First-principles data

Within rev-vdW-DF2, the band of the bend of OH bonded to two Hf (the highest in wavenumber of 3 such; 3 modes per cell) at the reacting site before the step O-H* + HfCl4 → O-HfCl3* + HCl on hydroxylated m-HfO₂(001) (7.6 μ-OH per nm²) (lateral cell size 1.1 nm²) (remark: not checked against measurements) is found to have an IR intensity per cell from the dynamic dipole normal to the surface of 2.4 km/mol. Reacted XeF2 (split into Xe (with no bond to the surface), F (on Si) and HF (with H from the slab, with no bond to the surface)) on H/Si(111) (1 ML, one H on each top Si) (at a coverage of 0.87/nm²) was studied in r2SCAN on r2SCAN+rVV10 geometries (remark: other products may be lower), where its vacuum level with the adsorbate relative to that of the adsorbate-free surface equals 0.49 eV. P42/nmc tetragonal ZrO₂ containing 12.5% yttrium and 6.25% molybdenum on the metal sites (no applied stress, one SQS realization with cell contents Zr₂₆Y₄Mo₂O₆₄) was studied in HSE06 (remark: not checked against measurements; the tetragonal cell is distorted, and is tetragonal only on average), where its calculated bandgap energy (counting any defect levels) equals 3.89 eV. Within r2SCAN ΔSCF on r2SCAN+rVV10 geometries, a C atom (in C4H10Al; bonded to 3 H and C; C-C 1.53 Å) of reacted AlEt3 (split into C4H10Al (on O) and C2H5 (on Ga)) on bare a-InGaZnO₄ (at a coverage of 0.86/nm²) (remark: not checked against measurements; one small patch, and a learned potential made the glass; other products may be lower) is found to have a C 1s CLS (zero at C attached to 3 H and C in gas-phase AlEt3) of -0.71 eV, an initial-state part of the C 1s shift (relative to C bonded to 3 H and C in gaseous AlEt3) of 0.56 eV and a final-state (screening) part of the C 1s shift (relative to C bonded to 3 H and C in gaseous AlEt3) of -1.27 eV. Within HSE06 on r2SCAN geometries, an O atom (bonded to 3 In and 1 Ga at 1.86 to 2.59 Å) in amorphous InGaZnO_x (In/Ga/Zn molar ratio 4/1/1) (quenched, defect-free, sample ID 4) (remark: such values missed their lab check; a learned potential made the glass) is found to have a C_Q (e²qQ/h) of ¹⁷O of -3.39 MHz. An O atom (of a hydroxyl; neighbours Ga at 2.00 Å (which has 6 O), Ga at 2.00 Å (5 O), Ga at 2.32 Å (5 O); H at 1.006 Å; 1.01 Å from the defect) at interstitial H (charge +1; as a hydroxyl; nearest metals Ga at 2.4 Å, Ga at 2.5 Å, Ga at 2.6 Å, Ga at 2.6 Å and Ga at 2.7 Å) in amorphous Ga₂O₃ (a-Ga₂O₃) was studied in r2SCAN (remark: not checked against measurements; a learned potential made the glass; without the cell's charged background, about 0.2 eV higher per unit of positive charge; with the core hole its sign may differ), where its O 1s binding energy shift in the initial-state approximation, relative to the O mean in the pristine film equals 0.77 eV and its initial-state contribution to the O 1s binding energy shift, referenced to the same atom with no defect present equals 0.97 eV. the aqueous species CrO₃Cl⁻ (four-coordinate tetrahedral, total spin 0) was studied in ωB97M-V/SMD//B3LYP-D4 with 12 explicit outer waters, where its total IAO charge of the explicit outer hydration shell equals -0.19 e. Within PBEsol on rescaled r2SCAN geometries, F at an interstitial site in hexagonal palladium silicide (Pd₂Si) in No. 189 (P_F₂ = 1 bar, solid solution only, compounds not considered) (remark: not checked against measurements; beyond the dilute limit, so only a formal value) is found to have a log10 of the fluorine solubility (atoms per host atom) at 100 °C of 4.5, a log10 of the fluorine solubility (atoms per host atom) at 400 °C of 0.6 and a log10 of the fluorine solubility (atoms per host atom) at 800 °C of -1.2. Within ωB97M-V//ωB97X-D3(BJ), the gas-phase dissociative electron attachment e⁻ + NbEtCl4 → NbCl4 + C2H5⁻ (remark: not checked against measurements) is found to have a thermochemical threshold Eth(0 K) of 1.71 eV. the gas-phase reaction Bi(tBu)Cl2 → BiCl2 + tBu was studied in a collision-limit estimate on ωB97M-V//PBE0-D3(BJ) (remark: not checked against measurements), where its log10 of an upper bound on the high-pressure rate constant in s⁻¹ at 200 °C equals -0.4, its log10 of an upper bound on the high-pressure rate constant in s⁻¹ at 300 °C equals 3.1 and its log10 of an upper bound on the high-pressure rate constant in s⁻¹ at 400 °C equals 5.6. Within optB88-vdW//rev-vdW-DF2, adsorbed Al(C₂H₅)Cl₂ on Al-terminated Al₃Ta(110) (remark: the same calculation in rev-vdW-DF2 missed its lab check on binding energies) is found to have a free energy of adsorption with harmonic vibrational contributions at 200 °C and 10 Pa of -0.70 eV, a free energy of adsorption with harmonic vibrational contributions at 300 °C and 10 Pa of -0.42 eV and a free energy of adsorption with harmonic vibrational contributions at 400 °C and 10 Pa of -0.15 eV. Within r2SCAN, polar orthorhombic (Pca21) HfO₂ with Cr on 12.5% of the cation sites and compensating vacancies on 3.12% of the O sites (fully relaxed, one Hf₂₈Cr₄O₆₂ special quasirandom structure (SQS), single-domain, x_1 along the long axis and x_3 along P, with P referenced to fluorite) (remark: not checked against measurements) is found to have a piezoelectric constant e33 of -1.05 C m⁻², a piezoelectric constant e31 of -1.34 C m⁻², a piezoelectric constant e32 of -1.15 C m⁻², a piezoelectric constant e15 of -0.22 C m⁻² and a piezoelectric constant e24 of 0.48 C m⁻². Within transition-state theory on r2SCAN+rVV10, the reaction C6H13* → C6H12 + H* at a full inhibitor layer of hexanethiol (bound by HexSH → C6H13* + S* + ½ H2; 2.6 per nm²) on bare Mo(110) (1.54 nm² cell) (remark: this method missed its lab check on layers' densities and losses) is found to have a log10 of the desorption rate constant of the gaseous product in s⁻¹ at 250 °C of 6.7. Within HSE06, P incorporated on the Al sublattice in w-aluminum nitride (charge +1, spin 1/2, about Cs symmetry, nucleus: Al with 4 N at 1.87 to 1.93 Å, 3.18 Å from the atom with the most spin) (remark: this charge is never the stable one) is found to have an aluminum-27 nuclear quadrupole coupling eQV_zz/h of 4.28 MHz, a nuclear quadrupole coupling asymmetry η of 0.71, a net spin within the atom's Voronoi cell of 0.026 electrons, a site-projected net spin of s character (PAW sphere) of 0.008 electrons, an integrated p spin density inside the atomic PAW sphere of 0.009 electrons and a d-projected spin magnetization within the atom's PAW sphere of 0.002 electrons. perovskite SrTiO3 with 2 Y for Ti and 1 O vacancy in 8 formula units (lowest arrangement found, stress-free, space group P1, pseudocubic axes a ≤ b ≤ c) was studied in LDA (remark: not checked against measurements), where its a equals 3.928 Å, its lattice parameter b equals 3.932 Å, its c-axis length equals 4.019 Å, its V/Z equals 62.07 Å^3, its average cation–anion–cation bond angle between linked octahedra equals 159.6 deg and its maximum deviation from 90° of the angles between lattice vectors equals 0.2 deg. Within HSE06 ΔSCF on r2SCAN geometries, the N–Cu complex (N_O–Cuᵢ) in α-quartz silicon dioxide (charge 0, atom: N with 2 Si at 1.66 Å and 1 Cu at 1.84 Å, part of the defect) (remark: such values missed their lab check) is found to have a N 1s core-level binding energy shift relative to substitutional N on the O site in charge state -1 of 2.20 eV. Within HSE06, O_i in the W(110)/a-HfO₂/W(110) stack with 6.2 excess O per nm² (1.4 Å from the terminating plane of the electrode at interface 2, density per area 8.8×10¹³ cm⁻²) (remark: one site in one model) is found to have a number of electrons donated to the metal gate by the defect, Bader partitioning of -1.03 and a charge state of the O atom by Bader charge partitioning of -1.30 e. Within harmonic transition-state theory on r2SCAN+rVV10//rev-vdW-DF2, the loss of one H atom from adsorbed CH₃N(C)CH₂CNCH₃ to the Ni(111) surface, leaving CH₃N(C)CH₂CNCH₂* and H* (remark: the same calculation in rev-vdW-DF2 missed its lab check on barriers) is found to have a log10 of the rate constant of the forward reaction in s⁻¹ at 200 °C of 1.6, a log10 of the rate constant of the forward reaction in s⁻¹ at 300 °C of 3.5, a log10 of the rate constant of the forward reaction in s⁻¹ at 400 °C of 4.9 and a log10 of the reverse rate constant in s⁻¹ at 300 °C, per site at unit coverages of 7.2. Within rev-vdW-DF2, C/RuAl(100) (Al-terminated surface) (C coverage 1.4 atoms/nm², lowest-energy site) is found to have a greatest distance moved by a host atom of 0.29 Å and a host strain energy E_strain of 0.80 eV. interstitial H near a-SiO₂ on a-InGaZnO₄, model 2 (3.5 Å from interface 2 in a-InGaZnO₄, bonded to 1 O for q = +1 and to 1 Ga + 1 In for q = -1) was studied in HSE06 (remark: one site in one model; a charge may be bound only by the small cell; this method missed its lab check), where its 17O isotropic hyperfine interaction at the main spin-bearing atom, charge state 0 equals -51.1 MHz. The reaction Ru(EtCp)(dmpd) → C14H19Ru* + H* (by C-H scission; Ru(EtCp)(dmpd) = (2,4-dimethylpentadienyl)(ethylcyclopentadienyl)ruthenium) on Cu2O(100) with 5.6 bridging OH per nm² (a model of copper's native oxide) (1.43 nm² cell) was studied in optB88-vdW//r2SCAN+rVV10 (remark: r2SCAN+rVV10 missed its lab check on barriers; crowded by its periodic images), where its activation barrier relative to the adsorbed state equals 1.60 eV. [Al(H₂O)₆]^3+ + NO₃^- <=> [Al(NO₃)(H₂O)₅]^2+ + H₂O (aqueous) (ligand, in any protonation state: nitrate) was studied in PBE0-D3(BJ)/SMD//B3LYP-D4 with 12 explicit outer waters (remark: the same calculation in ωB97M-V/SMD missed its lab check; the method's mean absolute error on like measurements is 2.2 log units), where its log10 of the stability constant at 25 °C equals 0.1. Within ωB97M-V//ωB97X-D3(BJ), the gas-phase dissociation SiF(NMe2)2 → SiF(NMe2) + NMe2 (remark: not checked against measurements) is found to have a bond dissociation energy at 0 K of 1.72 eV. Within r2SCAN+rVV10, atomic N adsorbed on θ-TaN(0001), with a full layer of NH in the places of the next N (surface coverage 1.12 /nm²) (remark: an idealized termination; a bond of the surface opens) is found to have a slab deformation energy of 4.34 eV, an interaction energy of the strained adsorbate and surface in the distortion/interaction analysis of -7.76 eV, a change in nonlocal dispersion energy on adsorption of -0.12 eV, a ΔZPE of adsorption of 0.13 eV and a highest adsorbate harmonic frequency of 1267 cm⁻¹. gaseous BiOCl (name: chlorooxobismuth) was studied in ωB97X-D3(BJ), where its mode 1 harmonic frequency (3 modes sorted low to high) equals 182 cm⁻¹, its mode 2 harmonic frequency (3 modes sorted low to high) equals 341 cm⁻¹ and its mode 3 harmonic frequency (3 modes sorted low to high) equals 851 cm⁻¹. The reaction MoOCl4 → MoOCl3* + Cl* at a full inhibitor layer of acetylacetone (enol) (bound by Hacac → C5H7O2* + ½ H2; 3.4 per nm²) on pristine (100) surface of TiN (10 Pa gas pressure, 1.78 nm² cell) was studied in transition-state theory on rev-vdW-DF2//r2SCAN+rVV10 (remark: not checked against measurements; a product has no bond to the surface, and might desorb; each molecule is taken to wait as the bound ion; its electronic state is in doubt; with estimated vibrations), where its log kb (base 10, backward reaction, s⁻¹) at 400 °C equals 4.1. Within PBEsol + non-self-consistent spin-orbit coupling on rescaled r2SCAN geometries, a suspended (101̄0)-oriented film, 1.9 nm in thickness, of hexagonal osmium (Os) in No. 194 (conduction along [0001] at 300 K, 16 layers of atoms, each face ending in Os and cut 0.79 Å above the layer beneath) (remark: not checked against measurements; functionals differ widely on its moments) is found to have a G_ball/W of 21.0 G₀/nm, an area-specific ballistic conductance G_bal/A of 0.859 ×10¹⁵ S/m², a conductance per unit cross section relative to bulk in the ballistic limit of 0.617 and a relative conductivity σ/σ_bulk (constant-τ approximation, same τ for both) of 0.404. Within r2SCAN, Si substituting for Ni at the coincidence interface of NiAl(110) with bcc Ta(110) (1 solute per 0.70 nm², 2:3 surface unit cell match, twist angle 0°, Ta strain 0.1% and 0.1%) (remark: this method missed its lab check; an idealized interface, with no sites tried inside the Ta; a lower, rearranged form isn't counted; the conductor would break within itself first) is found to have a Rice-Wang change in work of separation per solute atom, solute on the NiAl fracture surface (negative if embrittling) of -0.17 eV and a solute effect on work of separation, ΔW_sep per unit area, solute on the NiAl cleavage surface of -0.04 J/m². Within HSE06, N incorporated on the Si sublattice in zinc blende Si₀.₅Ge₀.₅ (ordered phase of the alloy, minimum-energy defect configuration at each q) (remark: not checked against measurements) is found to have a one third of the trace of the isotropic elastic dipole tensor, Tr(P)/3, in the 0 charge state (positive if the defect expands the lattice) of -11.3 eV. the [Ti(C₃H₃O₄)₂(OH)₂(H₂O)] species in an aqueous medium (distorted octahedral, singlet, ligand bound by 3 carboxyl O, protonated at carboxyl O ×2; ligand, in any protonation state: malonate) was studied in B3LYP-D4/C-PCM with no outer waters, where its highest harmonic vibrational frequency equals 3823 cm⁻¹. the CH₂CHCHC adsorbate on Ru(101̄1) was studied in rev-vdW-DF2 (remark: this method missed its lab check), where its formation energy w.r.t. CH₄(g) + H₂(g) equals 2.34 eV. Within r2SCAN+rVV10//rev-vdW-DF2, adsorbed cyclo[C(CH₂)CHCHCHCH] on the Ni-terminated δ-Ni₂Si(100) surface (axes b < a < c) (remark: the same calculation in rev-vdW-DF2 missed its lab check on binding energies) is found to have a free energy of adsorption with harmonic vibrational contributions at 200 °C and 10 Pa of -1.69 eV, a free energy of adsorption with harmonic vibrational contributions at 300 °C and 10 Pa of -1.40 eV and a free energy of adsorption with harmonic vibrational contributions at 400 °C and 10 Pa of -1.12 eV.